Q: What does revPBE give for the (11-20) surface plane of CuPt-ordered GaAs0.5Sb0.5 in R3m (d_slab = 8.3 Å) (remark: doubtful: it includes the strain energy of another functional's geometry)?
A: The surface energy σ is 0.36 J/m².